Calculated properties

Crystal  Symmetry  System  measured  Method  Remark  Result
Ge3 Si4 Sn1  Cmm2, orthorhombic  neutral germanium vacancy (V_{Ge}) (next to 1 Ge, 2 Si and 1 Sn), 32-site supercell  -  r²SCAN  -  mean outward relaxation of the nearest neighbours around the defect -0.381 Å; maximum atomic displacement in the host lattice 1.228 Å
SrPb2Te2Se  C2/m  -  -  MACE-MPA-0 (machine-learned potential)  -  G_Hill 21.39 GPa; Young's modulus E in the Hill approximation 53.99 GPa; max. Γ phonon freq. (computed cell) 158.4 1/cm; ΔH_mix relative to SrPb2Te3 (P-3m1) and SrPb2Se3 (P-3m1) 0.905 meV/atom; polycrystalline Poisson's ratio ν (Hill average) 0.262; longitudinal sound speed in the polycrystalline material 3.144 km/s
Al1 Cl6 Sc1  R3, rhombohedral  sheet, 1L nanosheet  -  r²SCAN  -  valence band maximum below the vacuum level 8.39 eV
H6 Ni1 Sr1  R-3m, rhombohedral  neutral hydrogen interstitial (H_{i}), supercell size: 32 atoms, reference: pure elements  -  MS0  doubtful: it includes the strain energy of another functional's geometry  formation energy E_f 1.42 eV
Ni1 Pt2(001) slab  I41/amd, tetragonal  22.8 Å thick film  -  r²SCAN  doubtful  magnetic moment per atom 0.54 μB/atom
Ti3Mo3Ge2Si  P-62m  (10-10) surface, 6.0 Å film  -  GGA-PBEsol  -  D(E) averaged from about 0.2 eV below to about 0.2 eV above EF 0.963 states/eV per atom
Ga2 In1 Te4  I-42m, tetragonal  -  -  PET-OMAD-S (machine-learned potential)  doubtful: it relaxed to a cell whose proportions differ from the given one's by over 8%  elastic stiffness c44 11.09 GPa; polycrystalline Poisson's ratio ν (Hill average) 0.357
MgY3Ir3Zn2  Amm2  (010) surface, 18.3 Å film  -  HSE12s  -  calculated band-gap energy 0.00 eV
LaNiBi  F-43m  -  -  PET-OMat-S (machine-learned potential)  -  K0 66 GPa
As2 Co1 O6(11-20) slab  P-31m, trigonal  4.8 Å thick film  -  HISS  not the ground state  maximum local spin moment 2.687 Bohr magnetons
cinnabar CdTe  P3121, trigonal  chlorine-for-tellurium substitution (Cl_{Te}), 1 in every 12 substituted  undoped CdTe (zincblende, F-43m): band gap 1.4 eV  HSE  -  calculated largest spacing between adjacent energy levels near the Fermi level 0.868 eV; calculated HOMO-LUMO energy gap ΔEHL 0.000 eV
Ta3Cr  -  (110) film, about 9 Å thick, with W for the outermost Cr  -  vdW-DF-cx  -  work function φ 4.44 eV